Computed values

crystal, symmetry, system, theory, remark, result
SrHfTeO6, P312, -, r2SCAN meta-GGA, -, incompressibility 99 GPa
Hf3TaC2N2, R-3m, -, PET-OMat-S (machine-learned potential), -, mean atomic volume 11.8 Å3/atom
Au8Zn2Mg, C2/m, -, PET-MAD-S 1.6 (machine-learned potential), without LO-TO splitting, maximum zone-center phonon frequency (no LO-TO splitting) 229 cm^-1
CaYAu2Ga4, Amm2, -, PET-MAD-S 1.6 (machine-learned potential), -, Voigt–Reuss–Hill shear modulus 45.88 GPa; Hill-averaged Young's modulus 116.3 GPa; ν_VRH 0.268; longitudinal sound speed in the polycrystalline material 4.094 km/s; shear sound speed (polycrystalline) 2.305 km/s; θD^el 284.8 K
CoFe8Ni3, P2/m, -, EAM (force field), -, incompressibility 159 GPa
Mo2In2C, P63/mmc, -, PET-OMAD-S (machine-learned potential), -, incompressibility 129 GPa
Mn5In2Al, I4/mmm, -, v2-sregTM, -, N(E) within ~0.2 eV of EF 0.572 states/eV per atom; spin polarization P close to the Fermi level -25.33 %; largest single-site spin moment (m_max) 2.496 μ_B
RuCo2CuAl4, I4/mmm, -, DFT (PBEsol), -, mean atomic volume 12.2 Å3/atom
Al5As4Sb, I-4, uniaxially strained by +1.5% along [001], GFN1-xTB (tight binding), -, mean atomic volume 22.4 Å3/atom
Co4AgPd, P4/mmm, -, PET-OMat-S (machine-learned potential), -, lowest optical phonon frequency at Γ (imaginary shown as negative) 80.77 cm^-1
Ti3V3C4, P3m1, -, DFT (PBEsol), -, mean atomic volume 11.1 Å3/atom
RuAl5, P4/mmm, -, PET-OMat-S (machine-learned potential), -, E_f -0.21 eV/atom
Co2NiGe3, P4/mmm, -, DFT (PBEsol), -, total magnetic moment per atom 0.21 Bohr magnetons per atom
NbWMn2, Fm-3m, -, r2SCAN meta-GGA, -, N(E) within ~0.4 eV of EF 0.756 states/eV per atom
TaCu2Al5, I4/mmm, at 6 gigapascals, HSE06 hybrid DFT, -, C33 169.2 GPa; C44 110.7 GPa; ν_VRH 0.276; longitudinal sound speed in the polycrystalline material 6.218 km/s; shear sound speed (polycrystalline) 3.460 km/s; θD^el 476.2 K
Al5PtPd2, I4/mmm, -, optPBE-vdW, -, incompressibility 127 GPa
Co3PtCu2, Amm2, -, HSE06 hybrid DFT, -, N(E) within ~0.2 eV of EF 0.295 states/eV per atom; spin polarization P close to the Fermi level -39.34 %; largest single-site spin moment (m_max) 2.243 μ_B
CsCl-type MnRh, -, -, WC, -, total magnetic moment per atom 2.01 Bohr magnetons per atom
Sr2Pd4As3, I-4m2, -, PET-OMat-S (machine-learned potential), -, E_f -0.80 eV/atom
Pb3Mg2S5, I4/mmm, -, HSE06 hybrid DFT, -, mean atomic volume 23.5 Å3/atom
silicon dioxide (SiO2), P212121, +0.5% equibiaxial strain in (001), non-SCC DFTB (tight binding), -, strain energy per atom 0.090 meV per atom; ⟨σ∥⟩ (tension positive) 0.222 GPa
vanadium trifluoride (VF3), -, two-dimensional structure, HSE06 hybrid DFT, doubtful: this k-mesh is coarse for a metal, WF 6.62 eV
CdZn3O4, P-4m2, -1.5% equibiaxial strain in (001), DFT (PBEsol), -, 589 nm reflectivity 14.41 %; real part of the complex refractive index at 589 nm 2.065; imaginary part of the refractive index at 589 nm 0.506; real part of the complex refractive index at 193 nm 2.006; imaginary part of the refractive index at 193 nm 0.576
CaF2-type iron disilicide, -, +0.5% equibiaxial strain in (111), MS2, -, N(E) within ~0.2 eV of EF 0.888 states/eV per atom; average band velocity magnitude at EF 4.102 10⁵ m/s